DFT results

Compound	System	Functional	Remark	Result
an O vacancy near the interface of Al2O3 on In-terminated InAs(001)	0.4 Å into the amorphous Al2O3 from interface 1, the upper cation-terminated (001) face of InAs against Al2O3, total charge +1, reaction: H in the O vacancy → the vacancy + H on a nearby anion	r2SCAN + harmonic transition-state theory	one path at one site in one model; an end point may not be fully relaxed; may include a change elsewhere in the stack; only H's modes are counted; no tunnelling; not checked against measurements	k_f,H/k_f,D at 125 °C 1.5; k_f,H/k_f,D at 400 °C 1.4; H/D KIE for the reverse step at 125 °C 6.4; H/D KIE for the reverse step at 400 °C 3.0
H2(ads) → 2 H(ads) on Mo(321) with 6.3 preadsorbed I atoms per nm²	1.11 nm² cell	harmonic transition-state theory on rev-vdW-DF2	this method missed its lab check on clean surfaces' barriers; getting through the layer probably has a higher barrier; the saddle is mainly another motion than the bond's breaking	log₁₀(k_−1/s⁻¹), reverse step, per site with θ = 1 for each reacting adsorbate, T = 300 °C 2.6; log10(reaction probability per collision from the gas) at 300 °C, site blocking by the layer ignored -2.3
Ag at the fcc Rh Σ7 (321)[-111] symmetric tilt GB	one solute atom per 0.81 nm²	DFT (r2SCAN)	only its sign was checked against measurements; the host has moments that may be an artifact	Δ(2γ_int) per solute atom in the Rice-Wang model, solute at its most stable site on either fracture surface (negative = embrittling) -1.35 eV; change in work of separation per area, solute in the most favourable surface site on either side of the fracture -0.27 J/m2
aqueous conversion of [Ga(C6H19N4)(OH)(H2O)2]³⁺ (octahedral, singlet, ligand bound by 3 amine N, protonated at amine N) to [Ga(C6H19N4)(OH)(H2O)]³⁺ (trigonal bipyramidal, singlet, ligand bound by 3 amine N, protonated at amine N)	balanced by liquid water; ligand, in any protonation state: triethylenetetramine	PBE0-D3(BJ)/SMD//B3LYP-D4 with no outer waters	not checked against measurements	change in standard Gibbs free energy at 25 °C 11.3 kJ/mol